Computed values

Task: estimate the r2SCAN+rVV10 result for a W atom (in C6O5W; bonded to 6 C) of reacted W(CO)6 (split into C6O5W (on Si and Ti) and O (on Si and Ti)) on clean C54-TiSi2(001) (coverage = 0.64/nm2) (remark: the thin slab distorts; the surface is metastable, as it has a lower form; other products may be lower).
Answer: smallest bonded W–C distance 1.99 angstrom, d_max(W–C) 2.28 angstrom and height z (z = 0 at the top heavy atom of the adsorbate-free surface) 2.9 angstrom